We ran ωB97M-V//ωB97X-D3(BJ) on the gas-phase dissociative ionization e⁻ + Sb(SMe)3 → Sb(SMe)2⁺ + SMe + 2 e⁻ (remark: not checked against measurements) and found that its thermochemical threshold E_th(0 K) is 9.26 eV.
We ran CCSD(T)//ωB97X-D3(BJ) on the gas-phase dissociative ionization e⁻ + AuMe(PF3) → AuMe + PF3⁺ + 2 e⁻ (remark: not checked against measurements) and found that its thermochemical threshold E_th(0 K) is 12.76 eV.
When the gas-phase ion-pair formation e⁻ + ScCl3(SMe2) → ScCl2(SMe2)⁺ + Cl⁻ + e⁻ is calculated with CCSD(T)//ωB97X-D3(BJ) (remark: not checked against measurements), the thermochemical threshold E_th(0 K) is 7.91 eV.
When the gas-phase dissociative electron attachment e⁻ + MnCp(CO)2(OH2) → MnCp(CO)(OH2)⁻ (as loosely held pieces) + CO is calculated with ωB97M-V//ωB97X-D3(BJ) (remark: not checked against measurements; the double hybrid and the other functionals disagree; spin-contaminated), the thermochemical threshold E_th(0 K) is 0.49 eV.
When the gas-phase dissociative ionization e⁻ + CH2NMe2 → NMe2⁺ (rearranged) + CH2 + 2 e⁻ (parent molecule: dimethylaminomethyl radical) is calculated with ωB97M-V//ωB97X-D3(BJ) (remark: not checked against measurements), the thermochemical threshold E_th(0 K) is 9.89 eV.
We ran CCSD(T)//ωB97X-D3(BJ) on the gas-phase ion-pair formation e⁻ + TaCl3(OMe) → TaCl3⁻ + OCH3⁺ (rearranged) + e⁻ (remark: not checked against measurements; a ground state's spin is unsure) and found that its thermochemical threshold E_th(0 K) is 10.36 eV.
We ran PBE0-D3(BJ)//ωB97X-D3(BJ) on the gas-phase dissociative ionization e⁻ + Y(iPr)Cl2 → Y(iPr)Cl⁺ + Cl + 2 e⁻ (remark: not checked against measurements) and found that its thermochemical threshold E_th(0 K) is 10.88 eV.
We ran r2SCAN-D4//ωB97X-D3(BJ) on the gas-phase dissociative electron attachment e⁻ + GaMe3(thf) → GaMe2(thf)⁻ (as loosely held pieces) + CH3 (thf: tetrahydrofuran) (remark: not checked against measurements) and found that its thermochemical threshold E_th(0 K) is 2.46 eV.
We ran PBE0-D3(BJ)//ωB97X-D3(BJ) on the gas-phase ion-pair formation e⁻ + GaCl2(NiPr2) → GaCl(NiPr2)⁺ + Cl⁻ + e⁻ (remark: not checked against measurements) and found that its thermochemical threshold E_th(0 K) is 7.24 eV.
When dissociative electron ionization of gas-phase SiCl2(py) in which the charge goes to the released pyridine, with neutral SiCl2 and 2 outgoing electrons (py: pyridine) is calculated with CCSD(T)//ωB97X-D3(BJ) (remark: not checked against measurements), the thermochemical threshold E_th(0 K) is 10.22 eV.
When the gas-phase dissociative electron attachment e⁻ + FeCp(OH) → FeCp⁻ + OH is calculated with CCSD(T)//ωB97X-D3(BJ) (remark: not checked against measurements), the thermochemical threshold E_th(0 K) is 3.80 eV.
We ran ωB97M-V//ωB97X-D3(BJ) on the gas-phase dissociative ionization e⁻ + Ge(OH)(iPr-amd) → Ge(OH)⁺ + iPr-amd + 2 e⁻ (iPr-amd: N,N'-diisopropylacetamidinato) (remark: not checked against measurements) and found that its thermochemical threshold E_th(0 K) is 10.48 eV.
When the gas-phase ion-pair formation e⁻ + Se(SMe)2 → Se(SMe)⁻ + SMe⁺ (rearranged) + e⁻ is calculated with CCSD(T)//ωB97X-D3(BJ) (remark: not checked against measurements), the thermochemical threshold E_th(0 K) is 8.12 eV.
When the gas-phase dissociative ionization e⁻ + Fe(CO)3(py) → Fe(CO)2(py) + CO⁺ + 2 e⁻ (py: pyridine) is calculated with ωB97M-V//ωB97X-D3(BJ) (remark: not checked against measurements; spin-contaminated), the thermochemical threshold E_th(0 K) is 15.53 eV.
When the gas-phase dissociative ionization e⁻ + WO2(NMe2)2 → WO2(NMe2) + NMe2⁺ (rearranged) + 2 e⁻ is calculated with r2SCAN-D4//ωB97X-D3(BJ) (remark: not checked against measurements), the thermochemical threshold E_th(0 K) is 9.70 eV.
We ran ωB97M-V//ωB97X-D3(BJ) on the gas-phase ion-pair formation e⁻ + SbCl3(SMe2) → SbCl2(SMe2)⁺ + Cl⁻ + e⁻ (remark: not checked against measurements) and found that its thermochemical threshold E_th(0 K) is 6.17 eV.
We ran B2GP-PLYP-D3(BJ)//ωB97X-D3(BJ) on the gas-phase dissociative ionization e⁻ + NbCl4(NHtBu) → NbCl4⁺ + NHtBu + 2 e⁻ (remark: not checked against measurements) and found that its thermochemical threshold E_th(0 K) is 10.51 eV.
When the gas-phase dissociative electron attachment e⁻ + Hf(OMe)4(OMe2) → Hf(OMe)4⁻ + Me2O is calculated with r2SCAN-D4//ωB97X-D3(BJ) (remark: not checked against measurements), the thermochemical threshold E_th(0 K) is 1.08 eV.
We ran CCSD(T)//ωB97X-D3(BJ) on the gas-phase ion-pair formation e⁻ + MgCl(NHtBu) → MgCl⁻ + NHtBu⁺ (rearranged) + e⁻ (remark: not checked against measurements) and found that its thermochemical threshold E_th(0 K) is 6.84 eV.
We ran r2SCAN-D4//ωB97X-D3(BJ) on the gas-phase dissociative ionization e⁻ + LaH(tBu)2 → LaH(tBu) + tBu⁺ + 2 e⁻ (remark: not checked against measurements) and found that its thermochemical threshold E_th(0 K) is 8.97 eV.
We ran B2GP-PLYP-D3(BJ)//ωB97X-D3(BJ) on the gas-phase dissociative ionization e⁻ + ScCl3(NMe3) → ScCl2(NMe3) + Cl⁺ + 2 e⁻ (remark: not checked against measurements) and found that its thermochemical threshold E_th(0 K) is 18.40 eV.
We ran CCSD(T)//ωB97X-D3(BJ) on the gas-phase dissociative ionization e⁻ + SePhCl → SeCl⁺ + Ph + 2 e⁻ (remark: not checked against measurements) and found that its thermochemical threshold E_th(0 K) is 12.47 eV.
When the gas-phase dissociative electron attachment e⁻ + Y(NMe2)2(OH) → Y(NMe2)(OH) + NMe2⁻ is calculated with PBE0-D3(BJ)//ωB97X-D3(BJ) (remark: not checked against measurements), the thermochemical threshold E_th(0 K) is 2.95 eV.
We ran PBE0-D3(BJ)//ωB97X-D3(BJ) on the gas-phase ion-pair formation e⁻ + As(SMe)3 → As(SMe)2⁺ + SMe⁻ + e⁻ (remark: not checked against measurements) and found that its thermochemical threshold E_th(0 K) is 7.54 eV.
When the gas-phase dissociative ionization e⁻ + RhH(chd) → RhH⁺ + chd + 2 e⁻ (chd: 1,3-cyclohexadiene) is calculated with CCSD(T)//ωB97X-D3(BJ) (remark: not checked against measurements; a large triples correction), the thermochemical threshold E_th(0 K) is 10.73 eV.
When the gas-phase dissociative ionization e⁻ + In(OH)(Me-amd)2 → In(OH)(Me-amd) + Me-amd⁺ (rearranged) + 2 e⁻ (Me-amd: N,N'-dimethylacetamidinato) is calculated with ωB97M-V//ωB97X-D3(BJ) (remark: not checked against measurements), the thermochemical threshold E_th(0 K) is 11.48 eV.
When the gas-phase DI process e⁻ + WF5(SH) → 2e⁻ + WF5⁺ + SH is calculated with CCSD(T)//ωB97X-D3(BJ) (remark: not checked against measurements; some of this molecule's thresholds have a large triples correction), the thermochemical threshold E_th(0 K) is 11.43 eV.
When the electron-attachment-induced fragmentation of vapor-phase TaCl5(PH3) into TaCl4(PH3)⁻ and neutral Cl is calculated with CCSD(T)//ωB97X-D3(BJ) (remark: not checked against measurements), the thermochemical threshold E_th(0 K) is 1.71 eV.
We ran CCSD(T)//ωB97X-D3(BJ) on the gas-phase dissociative electron attachment e⁻ + V(OMe)3 → V(OMe)2 + OCH3⁻ (remark: not checked against measurements) and found that its thermochemical threshold E_th(0 K) is 2.01 eV.
We ran ωB97M-V//ωB97X-D3(BJ) on the gas-phase dissociative electron attachment e⁻ + W(CO)5(thf) → W(CO)4(thf)⁻ + CO (thf: tetrahydrofuran) (remark: not checked against measurements) and found that its thermochemical threshold E_th(0 K) is 0.55 eV.
When the gas-phase ion-pair formation e⁻ + Ti(OMe)4(SMe2) → Ti(OMe)4⁻ + Me2S⁺ + e⁻ is calculated with ωB97M-V//ωB97X-D3(BJ) (remark: not checked against measurements), the thermochemical threshold E_th(0 K) is 8.38 eV.
When the gas-phase ion-pair formation e⁻ + YH(NEtMe)2 → Y(NEtMe)2⁺ (rearranged) + H⁻ + e⁻ is calculated with ωB97M-V//ωB97X-D3(BJ) (remark: not checked against measurements), the thermochemical threshold E_th(0 K) is 7.17 eV.